First-principles data

formula; symmetry; theory; heat of formation [eV per atom]
triclinic Ni5In2Si6O20; P-1, triclinic; r2SCAN+U; -2.33
LiNbN2; Fdd2; DFT-r2SCAN; -1.13
tetragonal MgHfPt2Sb2; I-42d, tetragonal; optB86b-vdW; -0.82
Ti2TaB6; R-3m; DFT-PBE; -0.97